| Formula | System | Theory | Remark | N 1s core-level shift relative to N bonded to 2 C and Si in gas-phase SiH(NMe2)3 [eV] |
|---|---|---|---|---|
| hydroxylated monoclinic HfO2(-111), with 2.3 terminal OH, 2.3 bridging OH and 2.3 H2O per nm² | N atom (in C4H13N2Si; bonded to 2 C and Si, and to Hf of the surface) of the adsorbed product of the step O-H* + SiH(NMe2)3 → O-SiH(NMe2)2* + HNMe2, coverage 0.76 per nm² | PBEsol ΔSCF on r²SCAN+rVV10 geometries | not checked against measurements; the product may have lower forms | -0.15 |